Calculated properties

At the r²SCAN level, Si: silicon with 4 C added, structure aa2eb8 shows an E_rel (start = 0) of 1.12 eV.